r²SCAN gives hexagonal C2N3Ti5 (space group P-6m2) (remark: doubtful) a phonon contribution to the basal-plane electrical resistivity at 300 K of 120.9 micro-ohm cm, a c-axis ρe-ph at 300 K of 106.9 micro-ohm cm, a dimensionless electron–phonon coupling λel-ph of 1.269 and an average distance an electron travels between collisions at 300 K of 1.282 nm.
r²SCAN gives tetragonal ScY4 (space group I4/m) a phonon contribution to the basal-plane electrical resistivity at 300 K of 101.5 micro-ohm cm, a c-axis ρe-ph at 300 K of 73.00 micro-ohm cm, a dimensionless electron–phonon coupling λel-ph of 0.784 and an average distance an electron travels between collisions at 300 K of 1.607 nm.
r²SCAN gives hexagonal N2PSeTi4 (space group P-6m2) a phonon contribution to the basal-plane electrical resistivity at 300 K of 26.10 micro-ohm cm, a c-axis ρe-ph at 300 K of 21.44 micro-ohm cm, a dimensionless electron–phonon coupling λel-ph of 0.357 and an average distance an electron travels between collisions at 300 K of 6.473 nm.
r²SCAN predicts that hexagonal AgTe2Ti6 (space group P-62m) has a phonon contribution to the basal-plane electrical resistivity at 300 K of 385.7 micro-ohm cm, a c-axis ρe-ph at 300 K of 25.47 micro-ohm cm, a dimensionless electron–phonon coupling λel-ph of 0.288 and an average distance an electron travels between collisions at 300 K of 4.019 nm.
r²SCAN gives tetragonal As3Hf2Sn (space group P-4m2) a phonon contribution to the basal-plane electrical resistivity at 300 K of 25.61 micro-ohm cm, a c-axis ρe-ph at 300 K of 117.1 micro-ohm cm, a dimensionless electron–phonon coupling λel-ph of 0.561 and an average distance an electron travels between collisions at 300 K of 6.529 nm.
r²SCAN gives hexagonal Al5NiY3 (space group P-62m) a phonon contribution to the basal-plane electrical resistivity at 300 K of 22.76 micro-ohm cm, a c-axis ρe-ph at 300 K of 29.26 micro-ohm cm, a dimensionless electron–phonon coupling λel-ph of 0.196 and an average distance an electron travels between collisions at 300 K of 11.15 nm.
r²SCAN predicts that tetragonal Cu4Ga2Y (space group I4/mmm) has a phonon contribution to the basal-plane electrical resistivity at 300 K of 17.30 micro-ohm cm, a c-axis ρe-ph at 300 K of 17.54 micro-ohm cm, a dimensionless electron–phonon coupling λel-ph of 0.355 and an average distance an electron travels between collisions at 300 K of 8.702 nm.
r²SCAN predicts that hexagonal CuRu5 (space group P-62m) (on the lattice of Ru5Pt) has a phonon contribution to the basal-plane electrical resistivity at 300 K of 37.73 micro-ohm cm, a c-axis ρe-ph at 300 K of 28.97 micro-ohm cm, a dimensionless electron–phonon coupling λel-ph of 0.517 and an average distance an electron travels between collisions at 300 K of 3.515 nm.